Computed values

## Ba3MgAg2 (space group P4/mmm, No. 123)
r2SCAN results
average Bader volume of Ba: 32.2 Å^3
average Bader volume of Mg: 44.8 Å^3
average Bader volume of Ag: 38.8 Å^3

## Sc2Pt4GaSi (space group Amm2, No. 38)
r2SCAN results
average Bader volume of Sc: 10.2 Å^3
average Bader volume of Pt: 21.6 Å^3
average Bader volume of Ga: 12.1 Å^3
average Bader volume of Si: 10.7 Å^3

## Ba9Sr4Ca2 (space group P-3m1)
r2SCAN results
average Bader volume of Ba: 57.0 Å^3
average Bader volume of Sr: 60.6 Å^3
average Bader volume of Ca: 78.4 Å^3

## KBiHgSe3 (space group P21/m, No. 11)
r2SCAN+rVV10 results
average Bader volume of K: 21.6 Å^3
average Bader volume of Bi: 23.8 Å^3
average Bader volume of Hg: 24.2 Å^3
average Bader volume of Se: 36.0 Å^3

## LaZrAsO (space group P4/nmm)
r2SCAN results
average Bader volume of La: 20.6 Å^3
average Bader volume of Zr: 18.0 Å^3
average Bader volume of As: 32.1 Å^3
average Bader volume of O: 14.2 Å^3

## SrCu4As3 (space group P4/mmm, No. 123)
r2SCAN results
average Bader volume of Sr: 17.7 Å^3
average Bader volume of Cu: 13.8 Å^3
average Bader volume of As: 21.8 Å^3

## SrAg3Al3 (space group P21/m)
r2SCAN results
average Bader volume of Sr: 20.3 Å^3
average Bader volume of Ag: 25.9 Å^3
average Bader volume of Al: 15.3 Å^3

## TlBaPuCl6 (space group Cc, No. 9)
r2SCAN+U results
average Bader volume of Tl: 30.1 Å^3
average Bader volume of Ba: 28.2 Å^3
average Bader volume of Pu: 21.1 Å^3
average Bader volume of Cl: 31.5 Å^3

## La6IrSe3S2 (space group C2/m, No. 12)
r2SCAN+rVV10 results
average Bader volume of La: 22.7 Å^3
average Bader volume of Ir: 33.7 Å^3
average Bader volume of Se: 32.8 Å^3
average Bader volume of S: 28.5 Å^3

## ordered Sc5Ge1.5Si1.5 (space group P-62m, No. 189)
r2SCAN results
average Bader volume of Sc: 13.0 Å^3
average Bader volume of Ge: 30.5 Å^3
average Bader volume of Si: 30.6 Å^3

## Mg3CoCl8 (space group R-3m, No. 166)
r2SCAN+U+rVV10 results
average Bader volume of Mg: 5.4 Å^3
average Bader volume of Co: 10.6 Å^3
average Bader volume of Cl: 29.3 Å^3

## C15H14BrNO2 (space group P-1)
r2SCAN+rVV10 results
average Bader volume of C: 9.9 Å^3
average Bader volume of H: 6.0 Å^3
average Bader volume of O: 15.3 Å^3
average Bader volume of N: 13.1 Å^3
average Bader volume of Br: 36.0 Å^3

## CaPtCd2 (space group Pnma, No. 62)
r2SCAN results
average Bader volume of Ca: 14.6 Å^3
average Bader volume of Pt: 27.6 Å^3
average Bader volume of Cd: 23.7 Å^3

## Ca2IrZn3 (space group R-3m, No. 166)
r2SCAN results
average Bader volume of Ca: 13.6 Å^3
average Bader volume of Ir: 27.5 Å^3
average Bader volume of Zn: 18.5 Å^3

## WMoSe2S2 (space group P3m1, No. 156)
r2SCAN+rVV10 results
average Bader volume of W: 13.5 Å^3
average Bader volume of Mo: 13.1 Å^3
average Bader volume of Se: 23.2 Å^3
average Bader volume of S: 21.5 Å^3

## FrLaMnTe3 (space group Cmcm, No. 63)
r2SCAN+rVV10 results
average Bader volume of Fr: 45.1 Å^3
average Bader volume of La: 23.3 Å^3
average Bader volume of Mn: 16.8 Å^3
average Bader volume of Te: 51.0 Å^3